Calculated properties

Compound	Symmetry	System	Functional	Result
Sc2ZrTaNi8Ga4	Imm2	-	PBEsol+DMFT	highest long-lived on-site d-electron moment in the paramagnetic (PM) phase 0.051 Bohr magnetons; maximum short-time (τ = 0) d-shell moment 1.026 Bohr magnetons; mass enhancement m*/m 1.131
iron cobalt boride Fe<sub>2</sub>CoB<sub>2</sub>	P4/mbm	(101) surface, 5.0 Å film	PBEsol+DMFT	highest long-lived on-site d-electron moment in the paramagnetic (PM) phase 2.016 Bohr magnetons; maximum short-time (τ = 0) d-shell moment 2.430 Bohr magnetons
Pd<sub>2</sub>As<sub>3</sub>N	P2<sub>1</sub>	-	PBEsol+DMFT	highest long-lived on-site d-electron moment in the paramagnetic (PM) phase 0.011 Bohr magnetons; maximum short-time (τ = 0) d-shell moment 0.841 Bohr magnetons; mass enhancement m*/m 1.012
Pb2HfNbO6	I4mm	-	PBEsol+DMFT	highest long-lived on-site d-electron moment in the paramagnetic (PM) phase 0.475 Bohr magnetons; maximum short-time (τ = 0) d-shell moment 1.476 Bohr magnetons